Calculated properties

1. Ba₂Ga₃Sn (space group Pmm2), Zn-on-Sn substitution, 1 in 4: PET-MAD-S 1.6 (machine-learned potential) energy of substitution 1.0 eV
2. cupric sulfate (CuSO₄), Cl-on-O substitution (1-fold site) in a sheet, 1 in 16: PBEsol (remark: not the ground state) energy of substitution 0.9 eV
3. rhombohedral Sb (space group R-3m), Ni substituting for Sb, 1 in 32: r2SCAN unit cell dimension a 4.274 Å, unit-cell edge length c 11.58 Å, ⟨d⟩ from the doped site to its 6 NNs 2.779 Å, volume change per atom -3.293 %
4. Sc₅GeTe₄(110) (space group I4/m), 12.9 Å film: PBEsol surface energy γ 0.6 J m⁻²
5. orthorhombic SrNbO₃(001), 5.7 Å film: r2SCAN average nearest-neighbor distance 2.036 Å, film thickness t from the outermost nuclear positions 4.795 Å, shortest interatomic contact 1.834 Å
6. B2 CoAl (space group Pm-3m), Hf substituting for Al, 1 in 16: LDA mean density of states in a window of roughly ±0.4 eV centred on EF 0.551 states/eV per atom
7. Au₂Cu(001) (space group I4/mmm), 22.9 Å film: HSE06 calculated energy band gap 0.0 eV
8. Ti₅Ge₃ (space group P-31m): AM05 mean density of states in a window of roughly ±0.4 eV centred on EF 0.773 states/eV per atom
9. Cs₄Cu₂SbBi (space group Amm2): DD-RSH-CAM calculated largest gap near EF 1.932 eV, calculated HOMO-LUMO gap 1.932 eV
10. Ba₃AgSb₂O₉ (space group P-3m1), neutral interstitial H atom, 45-atom cell, from the pure elements: AM05 (remark: doubtful: it includes the strain energy of another functional's geometry) defect formation energy -1.0 eV
11. Fe₂Co(11-20) (space group P-6m2), 3.6 Å film: HSE06 (remark: doubtful: the cells may differ in a second way, such as a distortion that only some of them made, so their differences needn't come from the stated change) total magnetic moment per atom 2.7 μB per atom
12. HfTaSe2Te2 (space group P2/m), sheet, 1 layer: rVV10 energy of cleavage 0.5 J m⁻²
13. RuSn (space group Pm-3m), neutral Sn vacancy, 32-atom cell, Sn-rich: SevenNet-l3i5 (machine-learned potential) defect formation energy 0.3 eV
14. ScZrBi(100) (space group P4/nmm), 10.6 Å film: HSE06 mean density of states in a window of roughly ±0.2 eV centred on EF 0.788 states/eV per atom
15. TaW₃S₇Se (space group Pm), neutral W vacancy (next to 4 S and 2 Se), 24-atom cell: HSE06+D3(BJ) mean density of states in a window of roughly ±0.4 eV centred on EF 0.257 states/eV per atom
16. Ta₂TiO₆(001) (space group P4₂/mnm), 4.4 Å film: r2SCAN+rVV10 (remark: doubtful: it includes the strain energy of another functional's geometry) surface energy γ 2.4 J m⁻²